Simulation summary

[DFT-r2SCAN] (010) Ga2CaSr surface (#38), thickness t = 4.1 Å (remark: doubtful): density of states within about 0.2 eV of the Fermi level = 0.416 states/eV per atom